Task: estimate the r2SCAN result for Fe₃NiP₄ (space group Pm).
Answer: density ρ 6.29 g cm⁻³, signed distance to the hull of all other phases (positive above) 32 meV atom⁻¹, cohesive energy (E_coh) 4.45 eV atom⁻¹ and D(E_F) 0.26 per eV per atom